PBEsol predicts that TlPbBr3 in No. 161 has an average electronic part of the relative permittivity of 5.012 and a long-wavelength index of refraction (isotropic average) of 2.239.
WC gives TiAg in No. 221 a net magnetic moment μ of 0.5 μB/atom.